Simulation summary

Crystal & Space group & experiment & Functional & Result \\
\hline
LiY2PS2 & No. 164 & - & r2SCAN+rVV10 & density 3.67 g/cm³; energy above competing phases 10 meV/atom; cohesive energy 5.38 eV/atom \\
CsFeSe2 & No. 122 & - & r2SCAN+rVV10 & density 4.56 g/cm³; energy above competing phases 96 meV/atom; cohesive energy 3.66 eV/atom \\
Os2WAl & No. 225 & - & r²SCAN & density 17.09 g/cm³; cohesive energy 7.13 eV/atom; states at Fermi level 0.68 per eV per atom \\
Mg(ClO4)2·4H2O & No. 12 & - & r2SCAN+rVV10 & density 2.20 g/cm³; energy above competing phases 54 meV/atom; cohesive energy 3.34 eV/atom \\
Ni3Ga & Pm-3m & - & r2SCAN+rVV10 & density 9.30 g/cm³; energy above competing phases -29 meV/atom; cohesive energy 4.73 eV/atom; states at Fermi level 0.51 per eV per atom \\
gamma-iron(II) orthosilicate & No. 227 & density 4.85 g/cm³ (spinel) & r2SCAN+U & density 4.81 g/cm³; energy above competing phases 17 meV/atom \\
lanthanum nickel manganese oxide & No. 87 & - & GGA-PBE & density 6.91 g/cm³; energy above competing phases 9 meV/atom; cohesive energy 6.03 eV/atom \\
lithium hexafluorophosphate & No. 102 & LiPF6 (R-3): density 2.84 g/cm³ & r²SCAN & density 2.95 g/cm³; energy above competing phases 12 meV/atom; cohesive energy 4.23 eV/atom \\
TaOsB & Pmma & - & GGA-PBE & density 16.99 g/cm³; cohesive energy 8.14 eV/atom; states at Fermi level 0.43 per eV per atom \\
MnF2·H2O & No. 38 & - & r2SCAN+U+rVV10 & density 3.06 g/cm³; energy above competing phases 7 meV/atom \\
barium metaborate & No. 148 & BaB2O4 (β, R3c): density 3.849 g/cm³ & r²SCAN & density 3.70 g/cm³; cohesive energy 6.58 eV/atom \\
La2FeCrO6 & P21/c & - & r2SCAN+U & density 6.66 g/cm³; energy above competing phases 4 meV/atom \\
SbTeI & Pnma & density 5.96 g/cm³ (298 K, X-ray) & r2SCAN+rVV10 & density 5.86 g/cm³; energy above competing phases -26 meV/atom; cohesive energy 2.51 eV/atom \\
Li2MnCl5 & No. 87 & - & r2SCAN+U+rVV10 & density 2.51 g/cm³ \\
Mg2NiH4 & P213 & Mg2NiH4 (C2/c): density 2.72 g/cm³ & r2SCAN+rVV10 & density 2.79 g/cm³; cohesive energy 2.83 eV/atom \\
Ca2MnSbO6 & No. 2 & - & r2SCAN+U & density 5.00 g/cm³; energy above competing phases -11 meV/atom \\
CrHfTaO6 & P312 & - & GGA-PBE & density 8.13 g/cm³; cohesive energy 6.93 eV/atom \\
RuC3O3Cl2 & No. 12 & - & r2SCAN+rVV10 & density 2.66 g/cm³; energy above competing phases 53 meV/atom; cohesive energy 5.44 eV/atom \\
Cs4MoO5 & No. 82 & - & r2SCAN+rVV10 & density 4.32 g/cm³; cohesive energy 4.29 eV/atom \\
MnPdGa4 & No. 139 & - & r²SCAN & density 7.17 g/cm³; energy above competing phases 89 meV/atom; cohesive energy 3.35 eV/atom; states at Fermi level 0.23 per eV per atom \\
V4W3Ir5 & No. 123 & - & r²SCAN & density 16.57 g/cm³; energy above competing phases 140 meV/atom; cohesive energy 6.83 eV/atom; states at Fermi level 0.79 per eV per atom \\
Na10Mn13P12 & No. 25 & - & r²SCAN & density 3.32 g/cm³; energy above competing phases 30 meV/atom; cohesive energy 3.33 eV/atom \\
La2CrN3 & Immm & - & r²SCAN & density 6.73 g/cm³; energy above competing phases 40 meV/atom; cohesive energy 5.55 eV/atom; states at Fermi level 0.22 per eV per atom \\
LaPaSe4 & No. 10 & - & r2SCAN+rVV10 & density 5.87 g/cm³; energy above competing phases 96 meV/atom; cohesive energy 5.43 eV/atom \\